Calculated properties

* H3PO4 attack on an Al(OH)F(H2O)-NHAl(OH)2(H2O) cluster representing AlN with Al–N bond rupture in aqueous medium, plus 3 explicit H2O, etchant conc. 1 M, route beginning with attachment of the incoming group to the metal: B3LYP-D4/C-PCM (remark: this method missed its lab check; rough, as its top isn't a saddle; the metal has fewer neighbors than in many solids, so may react far more easily than its film; the metal may hold too few waters; ωB97M-V's barriers on metals are below measured ones; forms with a further bridge, which can be much lower, were left out) free energy rise between the two structures that determine the ωB97M-V barrier (25 °C) 61.7 kJ mol⁻¹
* the aqueous cleavage of the Si-Si bond of SiF3-SiH2CH3 (a cluster model of carbon-doped silicon) by water, 3 further explicit waters, in pure water, associative path: B3LYP-D4/C-PCM (remark: this method missed its lab check; a lower path may exist) free energy rise between the two structures that determine the ωB97M-V barrier (25 °C) 150.7 kJ mol⁻¹
* the aqueous cleavage of the Si-P bond of Si(OH)3-PH2 (a cluster model of phosphorus-doped silicon) by F⁻, 3 further explicit waters, etchant at 1 mol/L, associative path: B3LYP-D4/C-PCM (remark: this method missed its lab check) free energy rise between the two structures that determine the ωB97M-V barrier (25 °C) 48.4 kJ mol⁻¹
* the aqueous cleavage of the Ge-H bond of Ge(GeH3)3-H (a cluster model of germanium) by water (helped by H3PO4), 3 further explicit waters, etchant at 1 mol/L, direct path with no adduct: B3LYP-D4/C-PCM (remark: this method missed its lab check; ωB97M-V's barriers for Ge and SiGe are far above those from measured etch rates) free energy rise between the two structures that determine the ωB97M-V barrier (25 °C) 145.1 kJ mol⁻¹